First-principles data

compound	space group	case	measured	theory	remark	result
La1 N2 Ti1	Pmmn	-	-	r2SCAN	-	resistivity times mean free path 17.3 10⁻¹⁶ Ω m²; resistivity times mean free path, along the best axis 15.2 10⁻¹⁶ Ω m²; resistivity times mean free path, along the worst axis 21.2 10⁻¹⁶ Ω m²; spin polarisation of the current, negative for the minority spin 0.00 %
O16 Po7 Th1	Fm3̄m	-	-	r2SCAN	-	bulk modulus 185 GPa
O24 Sr1 Th4 V6	C2	temperature: 300	-	HSE06	-	lattice thermal conductivity along c at 300 K by the Boltzmann equation in HSE06 2.06 W/(m K)
ordered Ge₀.₅Si₀.₅O₂	Cmmm	-	-	r2SCAN	-	strongest Raman line above 50 cm⁻¹ 906 cm⁻¹; scattering efficiency of the strongest Raman line above 50 cm⁻¹ 42.3 10⁻⁹ per cm and steradian; scattering efficiency of all the Raman lines above 50 cm⁻¹, longitudinal ones aside 70.7 10⁻⁹ per cm and steradian; share of the strongest Raman line in the spectrum's area 60 %; highest vibration at Γ, without the longitudinal shift 906 cm⁻¹
Al1 O3 Sc1	C2/m	-	Al1 O3 Sc1 (orthorhombic perovskite, Pnma): bulk modulus = 218 GPa (298 K)	r²SCAN, Reuss's bound at 300 K	-	Reuss bulk modulus at 300 K by r2SCAN 163.9 GPa
(NO)F·4HF	Cc	-	-	r²SCAN+rVV10	-	density 1.82 g/cm³; energy above competing phases -13 meV/atom; cohesive energy 3.33 eV/atom
Sc1 Se2 Tb1	C2/m	-	-	r2SCAN	-	volume 22.2 Å³/atom
Al1 Se1 Si1	R3̄m	-	-	HSE06	-	calculated band gap 1.86 eV
SmPd5Ag2	I4/mmm	-	-	r2SCAN	4f moments left out	net moment 0.00 μB/atom
Si1 Ti1 Y1	P4/nmm	-	-	r²SCAN+rVV10, from the Fermi surface	-	mean plasma frequency 2.86 eV
CaBiMgSbO6	P21	-	-	HSE06	-	volume 12.3 Å³/atom
Ca1 Co2 Ru3 Sb6 Ta2 Ti1 V2	P3m1	-	-	PBEsol	-	energy of formation -0.42 eV/atom
Hf24 N23	P31m	-	-	r2SCAN	-	density 13.73 g/cm³; energy above competing phases 32 meV/atom; cohesive energy 7.45 eV/atom; states at Fermi level 0.27 per eV per atom
Be1 Cd4 Te5	I4̄m2	-	-	r²SCAN+rVV10	-	bulk modulus 45 GPa
Li3 O5 Ti2	Immm	-	-	r²SCAN+U	-	bulk modulus 152 GPa
H6 Ho1 Mg1 Ru1	F4̄3m	-	-	r2SCAN	-	volume 8.8 Å³/atom
schafarzikite-type NiSb₂O₄	-	-	-	r²SCAN+U	-	energy of formation -1.45 eV/atom
Cr1 Ga1 Se2	R3̄m	-	-	r2SCAN	-	density 5.63 g/cm³; energy above competing phases 160 meV/atom; cohesive energy 3.41 eV/atom; states at Fermi level 0.31 per eV per atom
C1 N3 Ta4	P6̄m2	-	-	r2SCAN	-	phonon-limited resistivity at 300 K along the best direction in r2SCAN 19.54 μΩ cm; ratio of the highest to the lowest resistivity by direction in r2SCAN 2.56; phonon-limited resistivity at 77 K by Ziman's formula in r2SCAN 2.22 μΩ cm; rise of the phonon-limited resistivity with temperature at 300 K in r2SCAN 0.449 % per K; Drude lifetime of the electrons at 300 K in r2SCAN 13.2 fs; plasma energy in r2SCAN 3.89 eV
Hf3Cu4Si2	P-62m	(11-21) surface	-	r2SCAN	-	surface energy 2.06 J/m2
Ga4 Ge1 S4	Pa3̄	-	-	HSEsol	-	net moment 0.00 μB/atom
Lu2IBr5	F222	-	-	r2SCAN	-	volume 47.9 Å³/atom
GaAlF6	R32	-	-	HSE06	-	calculated least direct gap 8.67 eV; calculated band gap with spin-orbit coupling 8.66 eV
Al4 Cu1 Ti1	I4/mmm	-	-	r2SCAN	-	resistivity at 300 K of a square wire 8 nm wide in r2SCAN 26.3 μΩ cm